crystal, symmetry, system, method, remark, result
bixbyite In2O3, No. 206, "W_In defect, on the 24d site with 6 O neighbours at a mean 2.19 Å", r2SCAN with HSE06 band edges + a polaron self-interaction correction, a lower state may be missing; such peaks were too low in GaN, emission peak if radiative (hole capture at charge +2) 1.16 eV
zinc-blende GeSi, -, Sr_Ge defect, r2SCAN with HSE06 band edges, not converged with the cell's size; such peaks were too low in GaN, emission peak if radiative (electron capture at charge 0) 0.51 eV
monoclinic ZrO2, -, Ti_i defect, r2SCAN with HSE06 band edges, a lower state may be missing; an unsure finite-size correction; such peaks were too low in GaN, emission peak if radiative (electron capture at charge +4) 1.70 eV
ZrHfO4, No. 65, Sb_Hf defect, r2SCAN with HSE06 band edges, such peaks were too low in GaN; this method missed its lab check on levels, emission peak if radiative (hole capture at charge -1) 1.87 eV
wurtzite AlN, P63mc, interstitial Ti, r2SCAN with HSE06 band edges, a lower state may be missing; an unsure finite-size correction; such peaks were too low in GaN, emission peak if radiative (electron capture at charge +3) 2.52 eV
CuAu-ordered GaAlAs2, P-4m2, "Fe on Ga's site, an ordered alloy", r2SCAN with HSE06 band edges, such peaks were too low in GaN; this method missed its lab check on levels, emission peak if radiative (electron capture at charge 0) 0.82 eV
h-BN, -, Pt_i defect, r2SCAN+rVV10 with HSE06 band edges, a lower state may be missing; such peaks were too low in GaN, emission peak if radiative (hole capture at charge -2) 3.02 eV
beta-Si3N4, -, "S_N defect, on the 2c site with 3 Si neighbours at a mean 1.73 Å", r2SCAN with HSE06 band edges, such peaks were too low in GaN; this method missed its lab check on levels, emission peak if radiative (hole capture at charge -1) 2.67 eV
beta-Ga2O3, -, "Cr_Ga defect, on the 4i site with 6 O neighbours at a mean 2.00 Å", r2SCAN with HSE06 band edges, such peaks were too low in GaN; this method missed its lab check on levels, emission peak if radiative (electron capture at charge +1) 1.68 eV
α-Ge, -, Ca_Ge defect, r2SCAN with HSE06 band edges, an unsure finite-size correction; not converged with the cell's size; such peaks were too low in GaN; this method missed its lab check on levels, emission peak if radiative (electron capture at charge 0) 0.27 eV
zinc-blende GaAs, -, Zn_i defect, r2SCAN with HSE06 band edges, a lower state may be missing; such peaks were too low in GaN, emission peak if radiative (hole capture at charge +1) 0.72 eV
zircon-type HfSiO4, -, Ge_Si defect, r2SCAN with HSE06 band edges, such peaks were too low in GaN, emission peak if radiative (hole capture at charge -2) 4.08 eV
cubic ZnSe, -, Ni_Zn defect, r2SCAN with HSE06 band edges, such peaks were too low in GaN; this method missed its lab check on levels, emission peak if radiative (hole capture at charge -1) 1.64 eV
ferroelectric LiNbO3, R3c, interstitial W, r2SCAN with HSE06 band edges, a lower state may be missing; an unsure finite-size correction; the guest may have taken a host atom's site; such peaks were too low in GaN, emission peak if radiative (hole capture at charge +5) 2.13 eV
ferroelectric orthorhombic HfO2, -, Mg_i defect, r2SCAN with HSE06 band edges + a polaron self-interaction correction, the carriers may be the host's own; a lower state may be missing; a charge may not be stable; such peaks were too low in GaN, emission peak if radiative (hole capture at charge +1) 3.57 eV
zircon-type ZrSiO4, -, K_i defect, r2SCAN with HSE06 band edges, a lower state may be missing; the carriers may be the host's own; such peaks were too low in GaN, emission peak if radiative (hole capture at charge 0) 4.63 eV
C-type Y2O3, -, C_i defect, r2SCAN with HSE06 band edges, a lower state may be missing; such peaks were too low in GaN, emission peak if radiative (hole capture at charge +1) 1.73 eV
zinc-blende SiC, -, K_Si defect, r2SCAN with HSE06 band edges, such peaks were too low in GaN, emission peak if radiative (hole capture at charge 0) 1.31 eV
2H-WSe2, -, Cr_W defect, r2SCAN+rVV10 with HSE06 band edges, a lower state may be missing; such peaks were too low in GaN; this method missed its lab check on levels, emission peak if radiative (hole capture at charge -1) 0.89 eV
cuprite Cu2O, -, H_O defect, r2SCAN with HSE06 band edges, such peaks were too low in GaN; this method missed its lab check on levels, emission peak if radiative (hole capture at charge 0) 0.97 eV
rutile (TiO2), -, N_O defect, r2SCAN with HSE06 band edges, such peaks were too low in GaN; this method missed its lab check on levels, emission peak if radiative (electron capture at charge 0) 1.05 eV
cassiterite (SnO2), -, Mn_i defect, r2SCAN with HSE06 band edges, a lower state may be missing; an unsure finite-size correction; such peaks were too low in GaN, emission peak if radiative (electron capture at charge +4) 0.72 eV
YAG (Y3Al5O12), Ia-3d, W on Y's site, r2SCAN with HSE06 band edges, such peaks were too low in GaN, emission peak if radiative (electron capture at charge +2) 2.10 eV
2H-MoS2, P63/mmc, Li on Mo's site, r2SCAN+rVV10 with HSE06 band edges, a lower state may be missing; such peaks were too low in GaN, emission peak if radiative (hole capture at charge -2) 0.89 eV
GaInZnO4, No. 160, Li_In defect, r2SCAN with HSE06 band edges + a polaron self-interaction correction, such peaks were too low in GaN, emission peak if radiative (electron capture at charge -1) 0.76 eV
cristobalite-like GeSe2, No. 122, P_Ge defect, r2SCAN+rVV10 with HSE06 band edges, such peaks were too low in GaN; this method missed its lab check on levels, emission peak if radiative (hole capture at charge -1) 0.91 eV
CaF2, No. 225, H_i defect, r2SCAN with HSE06 band edges, such peaks were too low in GaN, emission peak if radiative (hole capture at charge -1) 3.63 eV
TiZrPb2O6, No. 160, "Si_O defect, on the 9b site with 1 Ti + 1 Zr neighbours at a mean 2.05 Å", r2SCAN with HSE06 band edges, such peaks were too low in GaN, emission peak if radiative (hole capture at charge +2) 1.72 eV
monoclinic As2Se3, P21/c, "Ga on As's site, on the 4e site with 3 Se neighbours at a mean 2.42 Å", r2SCAN+rVV10 with HSE06 band edges, a lower state may be missing; such peaks were too low in GaN, emission peak if radiative (hole capture at charge -2) 1.07 eV
zinc-blende AlP, No. 216, Cr_Al defect, r2SCAN with HSE06 band edges, such peaks were too low in GaN; this method missed its lab check on levels, emission peak if radiative (electron capture at charge +1) 1.16 eV
trigonal YOF, -, C_Y defect, r2SCAN with HSE06 band edges, such peaks were too low in GaN; this method missed its lab check on levels, emission peak if radiative (hole capture at charge -1) 1.40 eV
cubic TiSrO3, No. 221, Cr_i defect, r2SCAN with HSE06 band edges, a lower state may be missing; a charge may not be stable; such peaks were too low in GaN, emission peak if radiative (hole capture at charge +3) 1.11 eV